DFT results

Crystal & Space group & System & Functional & Remark & Ionization energy [eV] & observed \\
\hline
cobalt chloride (CoCl$_3$) & - & $\mathrm{Vac_{Cl}}$ (q = 0) center in a sheet, 32-atom simulation cell & N12-SX & doubtful: the run may have ended in a false, metastable or unconverged electronic or spin state & 7.55 & - \\
magnesium cadmium zinc selenide (Mg$_2$CdZnSe$_4$) & No. 156 & (11-20)-oriented surface, 6.3 Å thin film & HSE & - & 6.47 & - \\
Bi$_5$SbS$_4$Te$_5$ & No. 8 & two-dimensional crystal, 1L nanosheet & HISS+SOC & - & 6.17 & - \\
Rb$_2$TeCl$_6$ (101) surface & No. 87 & 11.8 Å thin film & mBEEF & - & 6.67 & - \\
magnesium zinc sulfide (Mg$_2$Zn$_3$S$_5$) & No. 119 & (100)-oriented surface, 3.9 Å thin film & GAM & - & 6.44 & - \\
MgSc2MnO6 & R-3 & (11-20) surface, 5.3 Å film & HSEsol & - & 7.18 & - \\
Hf3Zr2S8Te2 & Cm & sheet, 1 layer & vdW-DF-C09 & - & 5.23 & - \\
GeP & No. 164 & two-dimensional crystal, layer count 2 & DFT-LDA & - & 4.89 & - \\
RbNbAsO$_5$Cl (100) surface & No. 129 & 13.4 Å thin film & HSE & - & 8.48 & - \\
Sr2ScSbO6 & P21/c & (010) surface, 11.4 Å film & MS1 & - & 6.05 & - \\
Pb$_2$SO$_4$F$_2$ (001) surface & No. 15 & 12.3 Å thin film & r²SCAN & - & 6.04 & - \\
Rb$_2$SiH$_5$F (100) surface & No. 107 & 11.4 Å thin film & GGA-PBEsol & - & 4.34 & - \\
Tl2MnCl2Br4 & I4/mmm & (101) surface, 22.8 Å film & r2SCAN+rVV10 & - & 6.80 & - \\
Zn$_2$HgBeS$_4$(11$\bar{2}$0) & R3m & 9.4 Å thick & HSE03 & - & 6.28 & - \\
α-Rb$_2$Te (010) surface & No. 62 & 5.5 Å thin film & r²SCAN & - & 2.58 & Rb2Te (phase not stated): ionisation energy 3.7 eV (photoemission threshold) \\
AcAt$_3$ (0001) surface & No. 176 & 12.3 Å thin film & GGA-PBEsol & - & 5.48 & - \\